{"compound": "Ag3Br8CdNa3", "space_group": "R-3m", "method": "r²SCAN+rVV10", "calculated bandgap [eV]": 2.8}